First-principles data

Calculations on Sc3C2Cl (P-3m1) with GW (G0W0@PBE) yield a calculated VBM–CBM gap of 0.9 eV.